Simulation summary

Formula & Space group & Method & Gap slope with pressure [meV/GPa] & Calculated gap slope with log volume [eV] & Calculated least direct gap slope with log volume [eV] & Log moment slope with log volume & Hydrostatic bulk modulus [GPa] \\
\hline
BaCuFeF$_{7}$ & Cc & r2SCAN+U & -6.2 & 0.41 & 0.42 & 0.01 & 65.1 \\